Formula  Space group  Case  Functional  Remark  Result  experiment
Cu₂Al₃  P-3m1  at the lattice parameters of Ru₂Al₃  DFT (r2SCAN)  -  lowest Γ-point phonon frequency excluding acoustic modes (imaginary reported as negative) 109.0 cm-1  -
MgZrAuPd  F-43m  -  hybrid DFT (HSE06)  -  volume per atom 18.0 Å³ per atom  -
α-silver gallate  R-3m  -  M06  -  calculated minimum direct band gap 4.157 eV  AgGaO2 (β, cristobalite structure, Pna21): band gap = 2.18 eV
ordered Ba₀.₈Ca₀.₂S  R-3m  -  hybrid DFT (HSE06)  -  calculated band-gap energy 3.05 eV  -
In₆Al₂N₅As₃  Cm  -  DFT-PBEsol  -  lowest Γ-point phonon frequency excluding acoustic modes (imaginary reported as negative) 40.59 cm-1  -
In2Al2As3Sb  Amm2  -  DFT (r2SCAN)  -  unit-cell parameter a 4.232 Å; b 8.516 Å; unit-cell edge length c 12.03 Å; crystallographic density D_x 4.827 g/cm3; nearest-neighbor distance averaged over all atoms 2.549 Å  -
MgSnGe₂O₆  R3  -  r2SCAN+rVV10  -  m_e* 0.34 m_0  -
LaRh2AsP  I4mm  -  SevenNet-0 (machine-learned potential)  doubtful: it relaxed to a cell whose proportions differ from the given one's by over 8%  bulk elastic modulus 106 GPa  -
HfCuZn₂  F-43m  -  DFT-PBEsol  -  resistivity ρ at 300 K 16.6 μΩ-cm  -
SnGeSi  C2/m  -  hybrid DFT (HSE06)  without LO-TO splitting  maximum zone-center phonon frequency (no LO-TO splitting) 436 cm-1  -
Cs2AcLaS3O  Pm  -  DFT-PBEsol  -  low-frequency dielectric constant 15.2  -
CdHgZnS₃  Pmm2  -  PET-OMat-S (machine-learned potential)  -  bulk elastic modulus 56 GPa  -
In3GaAsPSb2  Cm  -  DFT (r2SCAN)  -  min. In–1NN distance 2.617 Å; longest In bond length in the first coordination shell 2.842 Å  -
Ru₄As₆BiP  Cm  -  DFT (r2SCAN)  -  volume per atom 17.4 Å³ per atom  -
HfIr₂In  I4/mmm  -  DFT-PBEsol  -  mean ρ_0 × λ over crystal directions 15.79 10⁻¹⁶ Ω m²; in-plane ρλ product 69.37 10⁻¹⁶ Ω m²; ρλ figure of merit for c-axis transport 6.205 10⁻¹⁶ Ω m²; ν (Hill average) 0.298; polycrystalline longitudinal sound velocity 4.623 km/s; v_t (polycrystal) 2.480 km/s  -
Ag₃O  P-31m  -  r2SCAN+SOC  -  density of states within about 0.2 eV of the Fermi energy 0.138 states/eV per atom  -
LaPdGe₂Si  I4mm  -  hybrid DFT (HSE06)  -  formation energy from the elements -0.78 eV atom⁻¹  -
Ti₄N  Pm-3m  -  DFT (r2SCAN)  -  calculated band-gap energy 0.00 eV  -
TiNbIr₆  P4/mmm  -  OFR2  -  formation energy from the elements -0.71 eV atom⁻¹  -
Sc₂YGaN₄  C2/m  -  hybrid DFT (HSE06)  -  formation energy from the elements -1.42 eV atom⁻¹  -
AlB2-type zirconium boride  P6/mmm  ε_biax = -1% in the (10-10) plane  DFT-PBEsol  -  density of states within about 0.2 eV of the Fermi energy 0.102 states/eV per atom; ΔE vs. the undeformed cell 4.019 meV atom⁻¹; mean in-plane stress σ_∥ (positive = tensile) -6.504 GPa  -
barium orthothiosilicate  P2₁/m  at the lattice parameters of Sr₂SiS₄  DFT-PBEsol  -  lowest Γ-point phonon frequency excluding acoustic modes (imaginary reported as negative) 63.33 cm-1  -
In₄Al₃P₆Sb  Cm  shear strain of +1.5% between the [001] and [010] directions  PBEsol+D3(BJ)  -  calculated minimum direct band gap 0.944 eV  -
LiYSe2  I41/amd  -  DFT (r2SCAN)  -  calculated band-gap energy 2.01 eV  -